The point defect H_{i} in BaNiO2 (space group Cmcm) was studied in DFT-HSE06 (remark: further charges may be stable), where its trap level E$_{t}$ − E$_{v}$ (1-/1+) equals 1.37 eV and its trap depth E$_{c}$ − E$_{t}$ (1-/1+) equals 1.31 eV.

Within DFT-r2SCAN, a (100)-oriented Mn$_{2}$FeB$_{2}$ surface (space group #127) (top layer half a layer of Fe, then B) is found to have a mean of the two principal surface stresses (tension positive) of 2.9 N/m.

Within DFT-HSE06, Ga on Ag's site in Ag2Ga2TeSe3 (space group C2) (remark: further charges may be stable) is found to have a trap level E$_{t}$ − E$_{v}$ (0/2+) of 0.90 eV and a trap depth E$_{c}$ − E$_{t}$ (0/2+) of 0.47 eV.

Within r2SCAN+rVV10 with HSE06 band edges, the point defect Mg$_{Cu}$ in KCu$_{2}$NbSe$_{4}$ (space group #40) (4a position (0, 0, 0.26), optimal growth conditions for forming this defect) is found to have a defect formation energy ΔH$_{D}$,q (q = +1, E$_{F}$ = E$_{V}$) of 0.32 eV, a defect formation energy ΔH$_{D}$,q (q = 0, E$_{F}$ = E$_{V}$) of 1.74 eV and a defect formation energy ΔH$_{D}$,q (q = -1, E$_{F}$ = E$_{V}$) of 3.82 eV.

The (21-1) surface of La15GdO24 (space group C2) (ending in 3 O over 3 O and 6 O, from the bulk band edges) was studied in DFT-r2SCAN, where its VBM depth below vacuum equals 5.33 eV.

Within DFT-r2SCAN, a (001)-oriented orthorhombic perovskite barium hafnium sulfide surface (top layer 2 S, then S, from the bulk band edges) is found to have a VBM depth below vacuum of 6.30 eV.

O vacancy in Ge3SiO8 (space group P3221) (site 6c at 0.19 0.55 0.92, in the growth that favours it most) was studied in r2SCAN with HSE06 band edges (remark: further charges may be stable), where its energy of defect formation with the Fermi level at the gap centre equals 0.54 eV.

Within DFT-HSE06, a nearest-neighbor H$_{i}$–Nb$_{W}$ pair in 2H-tungsten(IV) sulfide is found to have an E$_{bind}$ ((Nb$_{W}$-H$_{i}$)$^{×}$ from Nb$_{W}$′ + H$_{i}^{•}$, positive = bound) of 0.80 eV.

a (11$\bar{2}$0)-oriented Sr$_{3}$IrO$_{6}$ surface (space group #148) (top layer SrO (out of SrO$_{2}$), then SrO$_{2}$, 2 O, 2 Ir, 2 O, SrO$_{2}$, SrO$_{2}$ and 2 Sr, from the bulk band edges) was studied in DFT-r2SCAN, where its E$_{vac}$ − E$_{CBM}$ equals 3.31 eV.

a (001)-oriented Ba$_{2}$P$_{7}$Cl surface (space group #11) (top layer P, then P and Ba, from the bulk band edges) was studied in r2SCAN+rVV10, where its VBM depth below vacuum equals 4.64 eV.

Within DFT-r2SCAN, the (010) face of PZT 40/60 (Pb$_{5}$Zr$_{2}$Ti$_{3}$O$_{15}$) (space group #25) (top layer half a layer of PbO, then ZrO$_{2}$, PbO and TiO$_{2}$) is found to have a specific surface energy of 0.87 J/m2.

A self-trapped electron in Cu2CdSiTeSe3 (space group Cm) was studied in DFT-r2SCAN (remark: no self-trapped carrier was found), where its polaron binding energy equals 0.00 eV.

Within r2SCAN+rVV10, a (103)-oriented Ca$_{10}$Bi$_{4}$O$_{3}$ surface (space group #139) (top layer half a layer of Ca, then CaO) is found to have a specific surface energy of 0.60 J/m2.

Within r2SCAN+rVV10 with HSE06 band edges, the point defect Fe$_{Ba}$ in Ba$_{5}$Se$_{4}$S (space group #71) (Wyckoff position 4i (0, 0, 0.4)) is found to have an unpaired-spin count for q = +4 of 4, an unpaired-spin count for q = +1 of 5, an unpaired-spin count for q = 0 of 4 and an unpaired-spin count for q = -1 of 3.

Within DFT-r2SCAN, the (0001) surface of Zr5Pb3O (space group P63/mcm) (ending in half a plane of Zr2O over Zr3Pb3) is found to have a mean of the two principal surface stresses (tension positive) of 1.8 N/m.

lithium ditellurite (Li$_{2}$Te$_{2}$O$_{5}$) (space group #14) was studied in DFT-HSE06, where its calculated band gap of the monolayer equals 5.02 eV.